Calculated properties

- wurtzite AlN (space group P63mc), O on N's site next to Si on Al's site, charge -1, spin 1/2, about Cs symmetry, nucleus: Si with 3 N at 1.83 to 1.96 Å, part of the defect and with the most spin: HSE06 (remark: the isotropic part lacks core polarization) weakest principal silicon-29 hyperfine coupling 81.3 MHz, middle principal silicon-29 HFC value by magnitude 154 MHz, ²⁹Si principal hyperfine coupling constant of largest magnitude 166 MHz
- silicon, Pt–Sn complex (Pt_Si–Sn_Si), charge +1, spin 1/2, about Cs symmetry, nucleus: Si with 3 Si at 2.33 to 2.36 Å and 1 Sn at 2.55 Å, 6.22 Å from the atom with the most spin: HSE06 (remark: the isotropic part lacks core polarization) weakest principal silicon-29 hyperfine coupling -5.87 MHz, middle principal silicon-29 HFC value by magnitude -5.88 MHz, ²⁹Si principal hyperfine coupling constant of largest magnitude -19.6 MHz
- alpha-quartz SiO2 (space group P3221), C on O's site next to Zr on Si's site, charge +1, spin 1/2, about C1 symmetry, nucleus: Si with 3 O at 1.60 to 1.72 Å and 1 C at 1.82 Å, 1.82 Å from the atom with the most spin: HSE06 (remark: a lower, rearranged state exists; the isotropic part lacks core polarization) weakest principal silicon-29 hyperfine coupling 18.3 MHz, middle principal silicon-29 HFC value by magnitude 28.0 MHz, ²⁹Si principal hyperfine coupling constant of largest magnitude 30.3 MHz
- hafnon (hafnium orthosilicate), N–Si complex (N_O–Si_Hf), charge 0, spin 1/2, about Cs symmetry, nucleus: Si with 5 O at 1.80 to 2.00 Å, 1 N at 1.93 Å and 1 Si at 2.61 Å, part of the defect, 1.93 Å from the atom with the most spin: HSE06 (remark: the isotropic part lacks core polarization) weakest principal silicon-29 hyperfine coupling 42.4 MHz, middle principal silicon-29 HFC value by magnitude 43.2 MHz, ²⁹Si principal hyperfine coupling constant of largest magnitude 46.1 MHz
- β-Si3N4 (space group P63/m), Sc on Si's site, charge 0, spin 1/2, about Cs symmetry, nucleus: Si with 4 N at 1.73 to 1.75 Å, 3.33 Å from the atom with the most spin, mean of 4 alike: HSE06 (remark: the isotropic part lacks core polarization) weakest principal silicon-29 hyperfine coupling 3.74 MHz, middle principal silicon-29 HFC value by magnitude 5.15 MHz, ²⁹Si principal hyperfine coupling constant of largest magnitude 5.34 MHz
- 4H-silicon carbide, B–Ge complex (B_C–Ge_Si), 4H polytype, charge 0, spin 1/2, on the hexagonal site of Si and the quasi-cubic site of C, about C1 symmetry, nucleus: Si with 4 C at 1.88 to 1.89 Å, 4.81 Å from the atom with the most spin: HSE06 (remark: rough, as it's sensitive to the k-mesh; the isotropic part lacks core polarization) weakest principal silicon-29 hyperfine coupling 5.32 MHz, middle principal silicon-29 HFC value by magnitude 13.5 MHz, ²⁹Si principal hyperfine coupling constant of largest magnitude 14.0 MHz
- zircon (ZrSiO4), vacancy–H complex (V_O–H_i), charge 0, spin 1/2, about Cs symmetry, nucleus: Si with 4 O at 1.63 Å, 3.62 Å from the atom with the most spin: HSE06 (remark: this charge is never the stable one; the isotropic part lacks core polarization) weakest principal silicon-29 hyperfine coupling -32.7 MHz, middle principal silicon-29 HFC value by magnitude -32.8 MHz, ²⁹Si principal hyperfine coupling constant of largest magnitude -35.2 MHz
- ordered Hf0.5Zr0.5O2 (space group Pc, No. 7), Si–vacancy complex (Si_Hf–V_O), polar orthorhombic phase, Hf and Zr in alternate (001) planes, charge -1, spin 1/2, on the O site with 2 Hf and 1 Zr at a mean 2.11 Å, about C1 symmetry, nucleus: Si with 2 O at 1.72 to 1.73 Å, part of the defect and with the most spin: HSE06 (remark: the isotropic part lacks core polarization) weakest principal silicon-29 hyperfine coupling -543 MHz, middle principal silicon-29 HFC value by magnitude -551 MHz, ²⁹Si principal hyperfine coupling constant of largest magnitude -718 MHz
- h-BN (space group P63/mmc), Al on B's site next to Si on B's site, at the measured lattice, charge 0, spin 1/2, about C1 symmetry, nucleus: Si with 3 N at 1.68 to 1.71 Å, part of the defect and with the most spin: HSE06 (remark: the isotropic part lacks core polarization) weakest principal silicon-29 hyperfine coupling -709 MHz, middle principal silicon-29 HFC value by magnitude -710 MHz, ²⁹Si principal hyperfine coupling constant of largest magnitude -888 MHz
- m-zirconium dioxide, Si–Si complex (Si_Zr–Si_Zr), charge -1, spin 1/2, about C1 symmetry, nucleus: Si with 6 O at 1.78 to 1.87 Å, part of the defect, 3.31 Å from the atom with the most spin: HSE06 (remark: this charge is never the stable one; the isotropic part lacks core polarization) weakest principal silicon-29 hyperfine coupling -91.8 MHz, middle principal silicon-29 HFC value by magnitude -92.0 MHz, ²⁹Si principal hyperfine coupling constant of largest magnitude -96.7 MHz